Computed values

| formula | case | functional | remark | result |
|---|---|---|---|---|
| a-Si4O5N2 | one CO2 molecule, at one cell's bottleneck, in a ring of 6 Si, 3 N and 3 O atoms, centred 1.77 Å from the nearest atom of the undisturbed glass, closest contact C to O 2.40 Å | r2SCAN+rVV10 | not checked against measurements; a learned potential made the glass; for the intact gas, which may also react with the glass | barrier to permeation (highest point of the easiest path through the glass, relative to the free gas) 1.28 eV; barrier to diffusion (highest point of the easiest path through the glass, relative to the lowest site) 1.80 eV; zero-point correction to the barrier to permeation 0.05 eV |
| carbon-doped oxide (SiCOH) with two CH3 for every three Si (amorphous Si27C18O45H54 model) | one N2 molecule, at one cell's bottleneck, centred 1.9 Å from the nearest atom of the undisturbed glass, closest contact N to H 2.29 Å | PBE0-D3(BJ) on r2SCAN+rVV10 geometries | not checked against measurements; the glass is a bond-switching model | barrier to permeation (highest point of the easiest path through the glass, relative to the free gas) 0.54 eV; barrier to diffusion (highest point of the easiest path through the glass, relative to the lowest site) 0.70 eV |
| amorphous SiO2 of ordinary density, built by bond switching | one NH3 molecule, at one cell's bottleneck, in a ring of 8 Si and 8 O atoms, centred 1.9 Å from the nearest atom of the undisturbed glass, closest contact N to Si 2.04 Å | r2SCAN+rVV10 | not checked against measurements; the glass is a bond-switching model | barrier to permeation (highest point of the easiest path through the glass, relative to the free gas) 0.45 eV; barrier to diffusion (highest point of the easiest path through the glass, relative to the lowest site) 1.40 eV; zero-point correction to the barrier to permeation 0.14 eV |
| organosilicate glass (SiCOH) with CH3/Si = 1/3 (Si30C10O55H30 model) | one Cl2 molecule | r2SCAN+rVV10 | not checked against measurements; the glass is a bond-switching model; in some cells a lower path may be missing, or the top is approximate, as no saddle converged | barrier to permeation (highest point of the easiest path through the glass, relative to the free gas, median over 5 cells) 0.45 eV; barrier to permeation with zero-point energy (highest point of the easiest path through the glass, relative to the free gas, median over 5 cells) 0.48 eV; barrier to diffusion (highest point of the easiest path through the glass, relative to the lowest site, median over 5 cells) 0.98 eV; barrier to diffusion with zero-point energy (highest point of the easiest path through the glass, relative to the lowest site, median over 5 cells) 1.00 eV |
| Si42C10O64 model of amorphous silicon oxycarbide containing 9 at.% carbon and no hydrogen | one H2 molecule | r2SCAN on r2SCAN+rVV10 geometries | not checked against measurements; the glass is a bond-switching model | barrier to permeation (highest point of the easiest path through the glass, relative to the free gas, median over 5 cells) 0.22 eV; barrier to diffusion (highest point of the easiest path through the glass, relative to the lowest site, median over 5 cells) 0.26 eV |
| non-crystalline SiC hydrogenated to 42 at.% H (cell formula Si40C44H60) | one HCl molecule, at one cell's bottleneck, in a ring of 9 Si and 9 C atoms, centred 1.59 Å from the nearest atom of the undisturbed glass, closest contact H to H 1.17 Å | rev-vdW-DF2 on r2SCAN+rVV10 geometries | not checked against measurements; the glass is a bond-switching model; for the intact gas, which may also react with the glass; a lower path may be missing | barrier to permeation (highest point of the easiest path through the glass, relative to the free gas) 2.67 eV; barrier to diffusion (highest point of the easiest path through the glass, relative to the lowest site) 2.85 eV |
| OSG network (SiCOH) of composition Si32C16O48H32 whose bridging units are 25% CH2 | one Ar atom, at one cell's bottleneck, in a ring of 8 Si, 3 C and 5 O atoms, centred 1.76 Å from the nearest atom of the undisturbed glass, closest contact Ar to H 2.32 Å | r2SCAN on r2SCAN+rVV10 geometries | not checked against measurements; the glass is a bond-switching model | barrier to permeation (highest point of the easiest path through the glass, relative to the free gas) 0.77 eV; barrier to diffusion (highest point of the easiest path through the glass, relative to the lowest site) 0.81 eV |
| organosilicate glass (SiCOH) with one methyl group to each Si (modelled as Si22C22O33H66) | one CO molecule, at one cell's bottleneck, centred 1.36 Å from the nearest atom of the undisturbed glass, closest contact C to H 2.55 Å | r2SCAN on r2SCAN+rVV10 geometries | not checked against measurements; the glass is a bond-switching model; a lower path may be missing; the top is approximate, as no saddle converged | barrier to permeation (highest point of the easiest path through the glass, relative to the free gas) 0.34 eV; barrier to diffusion (highest point of the easiest path through the glass, relative to the lowest site) 0.37 eV |
| a-SiBCN containing 8 at.% H (Si28B24N54C8H10 cell) | one CH4 molecule, at one cell's bottleneck, in a ring of 3 Si, 4 B, 1 C and 6 N atoms, centred 1.37 Å from the nearest atom of the undisturbed glass, closest contact H to H 1.90 Å | rev-vdW-DF2 on r2SCAN+rVV10 geometries | not checked against measurements; the glass is a bond-switching model; for the intact gas, which may also react with the glass | barrier to permeation (highest point of the easiest path through the glass, relative to the free gas) 2.90 eV; barrier to diffusion (highest point of the easiest path through the glass, relative to the lowest site) 3.37 eV |
| a-SiCN:H with 39 at.% H (modeled as Si36N22C28H54) | one N2 molecule, at one cell's bottleneck, in a ring of 13 Si, 10 C and 3 N atoms, centred 1.78 Å from the nearest atom of the undisturbed glass, closest contact N to H 2.28 Å | rev-vdW-DF2 on r2SCAN+rVV10 geometries | not checked against measurements; the glass is a bond-switching model | barrier to permeation (highest point of the easiest path through the glass, relative to the free gas) 0.58 eV; barrier to diffusion (highest point of the easiest path through the glass, relative to the lowest site) 0.82 eV |
| H12Si108 model of a-Si:H with 10% H | one N2 molecule | r2SCAN+rVV10 | not checked against measurements; a learned potential made the glass; for the intact gas, which may also react with the glass; may be too low, as a cell with no path isn't counted; in some cells the gas is partly an ion, which semilocal DFT favours | barrier to permeation (highest point of the easiest path through the glass, relative to the free gas, median over 3 cells) 2.55 eV; barrier to permeation with zero-point energy (highest point of the easiest path through the glass, relative to the free gas, median over 3 cells) 2.60 eV; barrier to diffusion (highest point of the easiest path through the glass, relative to the lowest site, median over 3 cells) 2.12 eV; barrier to diffusion with zero-point energy (highest point of the easiest path through the glass, relative to the lowest site, median over 3 cells) 2.13 eV |
| a-SiOCN containing 11 at.% H (Si40O40N18C10H14 cell) | one Kr atom | PBE0-D3(BJ) on r2SCAN+rVV10 geometries | not checked against measurements; the glass is a bond-switching model | barrier to permeation (highest point of the easiest path through the glass, relative to the free gas, median over 5 cells) 1.41 eV; barrier to diffusion (highest point of the easiest path through the glass, relative to the lowest site, median over 5 cells) 1.76 eV |